First-principles data

Crystal & Space group & System & Theory & Remark & Result \\
\hline
α-Al2O3 & R-3c & Ga on Al's site & r2SCAN meta-GGA & - & Ga–O nearest-neighbour bond length for charge 0 1.89 angstrom; distance of the Ga atom from the lattice site, charge 0 0.05 angstrom; Ga–O nearest-neighbour bond length for charge -2 2.10 angstrom; distance of the Ga atom from the lattice site, charge -2 0.50 angstrom \\
O atom transfer from adsorbed WO$_{2}$I to the Si-terminated (112) surface of tetragonal WSi$_{2}$, leaving WOI* & - & - & harmonic transition-state theory on r2SCAN+rVV10//rev-vdW-DF2 & the same calculation in rev-vdW-DF2 missed its lab check on barriers; the saddle has no imaginary mode on a rigid slab & base-10 logarithm of the forward reaction rate constant in s⁻¹ at 200 °C -0.8; base-10 logarithm of the forward reaction rate constant in s⁻¹ at 300 °C 1.6; base-10 logarithm of the forward reaction rate constant in s⁻¹ at 400 °C 3.2 \\
B4 zinc oxide & - & tin atom occupying a zinc lattice site (SnZn), charge +2, atom: Zn with 4 O at 1.93 to 2.09 Å, 3.3 Å from the defect & r2SCAN meta-GGA & - & ground-state Bader charge of Zn 1.28 e; Zn Bader charge variation ΔQ with respect to the perfect lattice 0.01 e \\
NiAl & Pm-3m & Li on Ni's site, rich limits set by the pure elements or spontaneous vacancies, ignoring other compounds & optB86b-vdW on r2SCAN geometries & not checked against measurements & solution energy of Li under Ni-rich conditions, relative to bulk Li 0.93 eV; solution energy of Li under Al-rich conditions, relative to bulk Li -0.14 eV \\
low-density amorphous InGaZnO$_{4}$ (5.53 g/cm³) & - & O atom (bonded to 1 In and 2 Ga; 2.89 Å from the defect) at an O vacancy (charge +2; the missing O was bonded to 2 In and 2 Ga; nearest metals In at 2.3 Å, Ga at 2.5 Å, In at 2.6 Å, Ga at 3.0 Å and Ga at 3.3 Å) & r2SCAN meta-GGA & not checked against measurements; a learned potential made the glass; without the cell's charged background, about 0.2 eV higher per unit of positive charge; with the core hole its sign may differ & O 1s binding energy shift without final-state effects, relative to the O average in the defect-free film 0.35 eV; ΔE$_{B}$(O 1s, initial state) with respect to the same site in the defect-free cell 0.18 eV \\
hydroxylated m-ZrO$_{2}$($\bar{1}$11) surface (4.5 bridging OH/nm²) & - & reaction O-H* + HfCl4 → O-HfCl3* + HCl at a full inhibitor layer of aniline (bound by aniline + OH* → C6H6N* + H2O; 2.3 per nm²), 1.33 nm² cell & r2SCAN+rVV10 & not checked against measurements; the separated products may be too high & reaction energy between isolated reactants and isolated products -1.28 eV \\
TiN(111) having a complete layer of O at the next N positions with H on one O in three, as against amorphous HfO$_{2}$ with 6.7 OH/nm² & - & initial uptake of tetrakis(dimethylamido)hafnium after the inhibitor butylphosphonic acid (100 Pa; a full layer wherever it stays), precursor at 10 Pa & transition-state theory on r2SCAN+rVV10 (no better than guessing on published processes) & this method missed its lab check on sticking probabilities; first steps on ideal surfaces, not a film's selectivity; one patch of a glass that a learned potential made; this approach missed its lab check on selectivity; uptake on HfO2 is rough; uptake on oxidised TiN is rough & log₁₀(r(oxidised TiN)/r(HfO$_{2}$)), T = 150 °C 7.7; log₁₀(r(oxidised TiN)/r(HfO$_{2}$)), T = 250 °C 8.5; log₁₀(r(oxidised TiN)/r(HfO$_{2}$)), T = 350 °C 9.0 \\
aqueous cleavage of the Si-O bond of Si(OPO(OH)2)(OSiH3)2-OSiH3 (a cluster model of SiO2) by F⁻ & - & 3 further explicit waters, etchant at 1 mol/L, associative path & ωB97M-V/C-PCM//B3LYP-D4 & this method missed its lab check & ΔG$_{RC}$ relative to isolated reactants (T = 25 °C) -23.6 kJ mol⁻¹; ΔG$_{TS1}$ referenced to the separate reactants (Si–F bond making and H transfer, T = 25 °C) -10.4 kJ mol⁻¹; free energy ΔG of the reaction intermediate referenced to infinitely separated reactants (adduct, 25 °C) -30.1 kJ mol⁻¹; Gibbs energy of the Si–O cleavage/H-transfer transition state TS2 at 25 °C relative to the reactants at infinite separation -11.6 kJ mol⁻¹; relative Gibbs energy of the post-reaction complex (25 °C, separated reactants as zero) -16.4 kJ mol⁻¹ \\
clean copper (111) surface & - & reaction [C2H2N3]* + HfCp(NMe2)3 → NMe2* + [C2H2N3]Hf(C5H5)(NMe2)2* (HfCp(NMe2)3 = (cyclopentadienyl)tris(dimethylamido)hafnium) at a full inhibitor layer of 1,2,4-triazole (bound by triazole → C2H2N3* + ½ H2; 5.4 per nm²), 1.48 nm² cell, gas at 10 Pa & transition-state theory on optB88-vdW//r2SCAN+rVV10 & not checked against measurements; a structure isn't fully relaxed; from a constrained structure, not a true saddle; the final products' energy is unknown; with estimated vibrations & base-10 logarithm of the per-site net rate in s⁻¹ at 150 °C, assuming no competing reactions -23.7; base-10 logarithm of the per-site net rate in s⁻¹ at 250 °C, assuming no competing reactions -16.9; base-10 logarithm of the per-site net rate in s⁻¹ at 350 °C, assuming no competing reactions -14.3 \\
NiSi & Pnma & interstitial Si, in an open site, not as a dumbbell, lowest such form found & r2SCAN + dilute-defect thermodynamics with r2SCAN vibrations & not checked against measurements & log10 of the equilibrium defect concentration per lattice site at 400 °C in the stoichiometric crystal -23.8; log₁₀ of the thermal-equilibrium defect concentration per lattice site at 400 °C for an 0.2 at.% Ni excess -29.2; log₁₀ of the thermal-equilibrium defect concentration per lattice site at 400 °C for an 0.2 at.% Si excess -17.6 \\
CH$_{3}$CHOH adsorbed on Ru(0001) in the presence of 1.3 preadsorbed ethylbenzene molecules per nm² & - & 1.59 nm² cell, PhEt: ethylbenzene & rev-vdW-DF2 & this method missed its lab check on clean surfaces & ΔE$_{form}$ with CH$_{4}$, H$_{2}$O and H$_{2}$ gases as the energy reference 1.41 eV \\
free pair of neutral neon and tellurium atoms & - & lowest electronic state found, relative to the separate atoms & scalar-relativistic MP2 & not checked against measurements & interaction energy at a separation of 1.1 Å 55.53 eV; interaction energy at a separation of 1.2 Å 35.06 eV; interaction energy at a separation of 1.3 Å 22.52 eV; interaction energy at a separation of 1.4 Å 14.77 eV; interaction energy at a separation of 1.5 Å 9.912 eV; interaction energy at a separation of 1.6 Å 6.842 eV \\
gaseous Mo(NMe2) & - & name: (dimethylamido)molybdenum & PBE0-D3(BJ)//ωB97X-D3(BJ) & not checked against measurements & VIE 6.13 eV; ionization energy (adiabatic) 6.09 eV; VEA 0.36 eV; adiabatic electron affinity 0.41 eV; first VDE of the corresponding monoanion 0.41 eV \\
gas-phase formation of Ga(C$_{2}$H$_{5}$)$_{2}$(HCOO) and C$_{2}$H$_{6}$ from Ga(C$_{2}$H$_{5}$)$_{3}$ and HCOOH by protonolysis & - & - & transition-state theory with Eckart tunneling on ωB97M-V//ωB97X-D3(BJ) & this method missed its lab check on rates; overstated, as the saddle lies below the reactants & base-10 logarithm of the high-pressure-limit probability of reaction per collision at 100 °C -2.0; base-10 logarithm of the high-pressure-limit probability of reaction per collision at 200 °C -2.8; base-10 logarithm of the high-pressure-limit probability of reaction per collision at 300 °C -3.3; base-10 logarithm of the high-pressure-limit probability of reaction per collision at 400 °C -3.6 \\
α-cristobalite SiO$_{2}$(101) with a single-silanol density of 4.9 nm⁻² & - & band of the antisymmetric C-H stretch of CH3 bonded to C (2 modes per cell) at the reacting site after the step O-H* + Ru(EtCp)(dmpd) → O-Ru(EtCp)* + Hdmpd (dmpd = 2,4-dimethylpentadienyl), 1.6 nm² cell & r2SCAN+rVV10 & such values missed their lab check in r2SCAN+rVV10; the product may have lower forms & minimum harmonic wavenumber among the band's modes 3095 cm⁻¹; highest harmonic frequency in the band 3104 cm⁻¹ \\
Ni$_{2}$HfSi$_{2}$ & I4/mmm & r2SCAN structure & PBEsol + Boltzmann transport with a constant mean free path & not checked against measurements & three-axis average of the transverse orbital MR at a field-mean free path product of 100 T nm 0.77 %; three-axis average of the transverse orbital MR at a field-mean free path product of 1000 T nm 25 %; longitudinal Lorentz-force magnetoresistance Δρ/ρ$_{0}$ (three-axis mean, B × mean free path = 100 T nm) 0.38 %; longitudinal Lorentz-force magnetoresistance Δρ/ρ$_{0}$ (three-axis mean, B × mean free path = 1000 T nm) 16 % \\
otherwise Cl-covered Si(001)-2×1 & - & reaction SiH3CH3(g) → SiH3* + CH3* (dissociative adsorption) at the two atoms of one dimer (bare Si and bare Si), 2.36 nm² cell & transition-state theory on HSE06-D3(BJ)//r2SCAN+rVV10 & r2SCAN+rVV10 missed its lab check on barriers; a higher saddle may lie on the way & log10 surface reaction rate constant (s⁻¹, from the adsorbed state, 800 °C) 6.2; log10 surface reaction rate constant (s⁻¹, from the adsorbed state, 1000 °C) 7.1 \\
vacant O site near the interface of (001)-oriented monoclinic HfO$_{2}$ on amorphous SiO$_{2}$ & - & 4.6 Å into the amorphous SiO2 from interface 2, at a site bonded to 2 Si & HSE06 hybrid DFT & one site in one model; a metastable level; not converged with the cell's size; this method missed its lab check & (+2/+1) charge transition level above the VBM of monoclinic HfO$_{2}$ 2.18 eV; ε(+2/+1) below the conduction band minimum of monoclinic HfO$_{2}$ 3.50 eV; defect level (+2/+1) above E$_{V}$ of a-SiO$_{2}$ 2.78 eV; trap depth below the conduction band of amorphous SiO$_{2}$, +2/+1 transition 4.69 eV \\
the aqueous cleavage of the Ta-O bond of TaO(OH)2-OTaO(OH)2 (a cluster model of Ta2O5) by H2PO4⁻ & - & 3 further explicit waters, etchant at 1 mol/L, a path on which the metal first binds the new group & ωB97M-V/SMD//B3LYP-D4 & this method missed its lab check; the change with temperature is unreliable; rough, as its top isn't a saddle; the metal has fewer neighbors than in many solids, so may react far more easily than its film; the metal may hold too few waters; ωB97M-V's barriers on metals are below measured ones; forms with a further bridge, which can be much lower, were left out & ΔG‡ at 80 °C (maximum rise in G from the reactants or any prior minimum) 57.8 kJ mol⁻¹; per-bond log10 TST rate (rate in s⁻¹) for 1 M etchant at T = 80 °C 4.3; ΔG‡ at 160 °C (maximum rise in G from the reactants or any prior minimum) 59.8 kJ mol⁻¹; per-bond log10 TST rate (rate in s⁻¹) for 1 M etchant at T = 160 °C 5.7 \\
otherwise uncovered (11$\bar{2}$0) surface of GaN & - & reaction CH3* → CH2* + H* (decomposition of an adsorbed fragment; the group's H moves to a surface N atom that is three or more bonds from its site, and its C atom bonds to a surface Ga atom that is two bonds from its site) at two bonded surface atoms (Ga-CH3 and N-H), 1.14 nm² cell & r2SCAN+rVV10 & a structure isn't fully relaxed & transition-state Bader charge of the reacting N atom -1.54 e; transition-state Bader charge of the reacting Ga atom 1.50 e; transition-state Bader charge of the reacting C atom -0.75 e; transition-state Bader charge of the reacting H atom 0.45 e \\
unimolecular decomposition of GeCl$_{2}$(OH)(g) to GeCl(OH)(g) and Cl(g) & - & - & PBE0-D3(BJ)//ωB97X-D3(BJ) & not checked against measurements & bond dissociation energy at 0 K 1.93 eV \\
NH$_{2}$/NH-terminated amorphous Si$_{3}$N$_{4}$ (4.3 NH$_{2}$/nm², 4.3 NH/nm²) & - & tricarbonyl(trimethylenemethane)ruthenium adsorbed on a full inhibitor layer of methanesulfonic acid (bound by MeSO3H + NH2* → CH3SO3* + NH3; 3.4 per nm²), less one molecule per cell,, 1.16 nm² cell, gas at 10 Pa & transition-state theory on r2SCAN+rVV10 & not checked against measurements; one patch of a glass that a learned potential made; the slab has a lower form; with estimated vibrations & lg θ$_{eq}$ for molecular adsorption at 250 °C, with no reactions considered -8.0 \\
free pair of neutral cadmium and thallium atoms & - & lowest electronic state found, relative to the separate atoms & scalar-relativistic MP2 & not checked against measurements; lacks spin-orbit coupling, which matters here & interaction energy at a separation of 1.2 Å 143.4 eV; interaction energy at a separation of 1.3 Å 93.57 eV; interaction energy at a separation of 1.4 Å 61.18 eV; interaction energy at a separation of 1.5 Å 40.20 eV; interaction energy at a separation of 1.6 Å 26.33 eV; interaction energy at a separation of 1.8 Å 11.24 eV \\
amorphous Ga-Zn oxide (Ga:Zn = 5:1) & - & O atom (bonded to 2 Ga and 1 Zn at 1.79 to 2.05 Å), defect-free, quenched sample 2 & LAK on r2SCAN geometries & such values missed their lab check; a learned potential made the glass & ¹⁷O C_Q 4.96 MHz \\